Computed values

monoclinic hafnium oxide in P2_1/c, Ca substitutional on Hf paired with a Nb substitutional on Hf, charge 0, spin 1/2, about C1 symmetry, nucleus: Nb with 7 O at 1.86 to 2.32 Å, part of the defect, 3.73 Å from the atom with the most spin by r2SCAN on HSE06 geometries (remark: transition-metal guests' couplings missed their lab check; this charge is never the stable one; in a test radical the isotropic part was over 25% off the all-electron value) => isotropic ⁹³Nb hyperfine coupling a -1.63 MHz, axial ⁹³Nb hyperfine coupling b (A∥ = a + 2b) -0.26 MHz
m-zirconia, Mg substitutional on Zr paired with a Nb substitutional on Zr, charge -2, spin 1/2, about C1 symmetry, nucleus: Nb with 7 O at 1.99 to 2.28 Å, part of the defect and with the most spin by HSE (remark: transition-metal guests' couplings missed their lab check; much of the isotropic part may be the PAW potential's error; the PAW potential put a test molecule's isotropic part far off; the orbital term is left out, and may be large) => isotropic ⁹³Nb hyperfine coupling a -245 MHz